Calculated properties

The (311) surface of L12 Pt3In (Pm-3m) (7.2 Å film) was studied in r2SCAN+SOC, where its near-Fermi-level density of states (DOS, window half-width ≈ 0.2 eV) equals 0.782 states/eV per atom.
A neutral vacant calcium site (site 2 of 2) in ordered CaSn<sub>0.75</sub>Ge<sub>0.25</sub>N<sub>2</sub> (#166) (32-atom supercell, referenced to the pure elements) was studied in PBEsol, where its energy of formation equals 6.1 eV.
Within PBEsol, the (010) surface of CoPt2Ni3 (Cm) (6.6 Å film) (remark: doubtful) is found to have a spin polarization near the Fermi level of -60.55 %.
Within LDA, Mo substituting for V in A15 V3Sn (Pm-3n) (1 in 24) is found to have a near-Fermi-level density of states (DOS, window half-width ≈ 0.4 eV) of 1.358 states/eV per atom.
Within PBEsol, the YSc<sub>2</sub>S<sub>3</sub> (11-20) surface (#164) (t<sub>film</sub> = 5.6 Å) is found to have a near-Fermi-level density of states (DOS, window half-width ≈ 0.2 eV) of 0.601 states/eV per atom.
Within rev-vdW-DF2, Lu substituting for Hf in Mg2HfSnO6 (R3) (1 in 4) is found to have a calculated maximum bandgap in the neighbourhood of the Fermi energy of 3.753 eV and a calculated electronic gap between occupied and empty levels of 0.000 eV.
Within HSE06, Nb substituting for Ru in Ru2B3 (P63/mmc) (1 in 16) is found to have a substitutional energy of 0.7 eV.
Within r2SCAN, phosphorus on the oxygen site (site 2 of 2) in trirutile magnesium ditantalate (1 in every 24 substituted) is found to have a cell spin magnetic moment of 1 μB and a largest local magnetic moment (spin contribution) of 0.469 μB.
A neutral vacant bismuth site in RhBi<sub>4</sub> (#12) (30-atom supercell, Rh-rich conditions) was studied in PBEsol, where its energy of formation equals 0.7 eV.
A neutral palladium-on-silver antisite defect in PdAg<sub>2</sub>F<sub>6</sub> (#162) (27-atom supercell) was studied in HISS, where its calculated maximum bandgap in the neighbourhood of the Fermi energy equals 1.401 eV, its calculated electronic gap between occupied and empty levels equals 0.000 eV, its cell spin magnetic moment equals 1 μB and its largest local magnetic moment (spin contribution) equals 1.580 μB.
Within MS0, Bi substituting for Al in V3Al (Pm-3n) (1 in 8) (remark: doubtful: it includes the strain energy of another functional's geometry) is found to have a substitutional energy of 0.8 eV.
Within rSCAN, Rb<sub>2</sub>TiBr<sub>2</sub>Cl<sub>4</sub> (#139) (remark: doubtful: it includes the strain energy of another functional's geometry) is found to have a ΔE<sub>mix</sub> vs. Fm-3m Rb<sub>2</sub>TiBr<sub>6</sub> and Fm-3m Rb<sub>2</sub>TiCl<sub>6</sub> of 3.159 meV atom⁻¹.